{"formula": "ordered CdSn0.5Ge0.5As2", "sg": "I-42m, tetragonal", "xc": "PET-OMat-S (machine-learned potential)", "elastic tensor component C44 [GPa]": 30.95, "ν_VRH": 0.314, "aggregate compressional wave velocity V_P [km/s]": 3.809, "polycrystalline shear wave velocity [km/s]": 1.984, "Debye temperature (elastic) [K]": 217.6}
{"formula": "theta-aluminum oxide", "sg": "C2/m, monoclinic", "case": "Fe_{Al} (4-fold site), 1 in 16", "lab value": "undoped Al2O3 (θ, C2/m): band gap = 7.4 eV", "xc": "DFT-r2SCAN", "calculated largest energy gap near the Fermi level [eV]": 2.462, "calculated ε(lowest unoccupied) − ε(highest occupied) [eV]": 2.462}
{"formula": "Sr2Pd", "case": "(001) film, about 10 Å thick", "xc": "SOGGA", "D(E) averaged from about 0.2 eV below to about 0.2 eV above E_F [states/eV per atom]": 0.624}
{"formula": "Ba2Au3", "sg": "R-3m, rhombohedral", "case": "neutral Vac_{Ba}, 35-atom cell", "xc": "DFT-r2SCAN", "D(E) averaged from about 0.4 eV below to about 0.4 eV above E_F [states/eV per atom]": 0.488}
{"formula": "ordered Ga0.5Al0.5P", "sg": "C2, monoclinic", "case": "In_{Ga} (site 3 of 3), 1 in 9", "xc": "DFT-PBEsol", "substitution energy [eV]": 0.52}
{"formula": "TiS3", "sg": "P21/m", "case": "Ir substituting for Ti, 1 in 8", "xc": "r2SCAN+D3(BJ)", "cell parameter a [Å]": 4.916, "cell parameter along the b axis [Å]": 3.452, "cell length c [Å]": 8.940, "mean dopant-site bond length (CN = 8) [Å]": 2.649, "relative change in mean atomic volume [%]": 2.633}
{"formula": "PdNi3GeSi3", "sg": "R3, rhombohedral", "case": "neutral Vac_{Si}, 32-atom cell, from the pure elements", "xc": "DFT-HSE06", "remark": "doubtful: it includes the strain energy of another functional's geometry", "formation enthalpy [eV]": -0.91}
{"formula": "CaAg2Sn2", "sg": "Fmmm, orthorhombic", "xc": "PET-MAD-S 1.6 (machine-learned potential)", "atomic volume [Å³ per atom]": 24.5}
{"formula": "ordered Ba0.5Sr0.5AgP", "sg": "P-3m1, trigonal", "case": "Te_{P}, 1 in 8", "xc": "DFT (LDA)", "calculated ε(lowest unoccupied) − ε(highest occupied) [eV]": 0.000}
{"formula": "alpha-tantalum hemicarbide", "case": "Ir_{Ta}, 5.56% Ir", "xc": "DFT-r2SCAN", "D(E) averaged from about 0.4 eV below to about 0.4 eV above E_F [states/eV per atom]": 0.315}
{"formula": "Au4Cu5Zn", "sg": "C2/m", "case": "(110) surface, 11.2 Å film", "xc": "DFT-HSE06", "vacuum work function [eV]": 4.60}
{"formula": "SnS2", "sg": "I-42d", "case": "(110) surface, 6.1 Å film", "lab value": "SnS2 (P-3m1): ionisation energy = 6.54 eV", "xc": "MS0", "IP [eV]": 6.81}
{"formula": "scandium monotelluride", "sg": "P63/mmc, hexagonal", "case": "Ta_{Sc}, 1 in 16", "xc": "PET-OMAD-S (machine-learned potential)", "substitution energy [eV]": 3.27}
{"formula": "Zr5AlPb2(101) surface", "sg": "I4/mcm, tetragonal", "case": "4.9 Å film", "xc": "DFT-PBEsol", "calculated bandgap [eV]": 0.00}
{"formula": "FePd2Cu(110) surface", "sg": "P4/mmm, tetragonal", "case": "3.8 Å film", "xc": "DFT-PBEsol", "surface formation energy [J/m^2]": 1.97}
{"formula": "Hf4RuRh3(100) surface", "sg": "I4/mmm, tetragonal", "case": "9.0 Å film", "xc": "DFT-PBEsol", "D(E) averaged from about 0.2 eV below to about 0.2 eV above E_F [states/eV per atom]": 0.583}
{"formula": "MgY2Al", "sg": "P4/mmm, tetragonal", "case": "Zn_{Al}, 1 in 8", "xc": "HSE03", "D(E) averaged from about 0.4 eV below to about 0.4 eV above E_F [states/eV per atom]": 0.631}
{"formula": "ScV4Ru5(110) surface", "sg": "P4/mmm, tetragonal", "case": "4.2 Å film", "xc": "HISS", "vacuum work function [eV]": 4.39}
{"formula": "ordered Sc0.5Al0.5N", "sg": "P3m1, trigonal", "case": "In_{Al} (site 1 of 2), 1 in 8", "xc": "mTASK", "calculated largest energy gap near the Fermi level [eV]": 4.405, "calculated ε(lowest unoccupied) − ε(highest occupied) [eV]": 4.405}
{"formula": "Mg3Bi2", "case": "(0001) film, about 14 Å thick, with Sb for the outermost Bi", "xc": "DFT-PBEsol", "IP [eV]": 5.31}
{"formula": "SrMgTiPt2(100) surface", "sg": "I-4m2, tetragonal", "case": "4.3 Å film", "xc": "DFT-HSE06", "remark": "doubtful: it includes the strain energy of another functional's geometry", "surface formation energy [J/m^2]": 1.13}
{"formula": "ordered Hf0.5Zr0.5As0.5P0.5", "sg": "P-3m1, trigonal", "case": "neutral Vac_{Hf}, 32-atom cell, from the pure elements", "xc": "DFT-r2SCAN", "formation enthalpy [eV]": 3.38}
{"formula": "Ba2ScPd4Sn3", "sg": "P-4m2", "xc": "DFT-r2SCAN", "cell parameter a [Å]": 4.664, "cell length c [Å]": 11.21}
{"formula": "In8Te2Se3S3", "sg": "Cm", "xc": "HSE06+D3(BJ)", "CBM effective mass [m_0]": 0.14}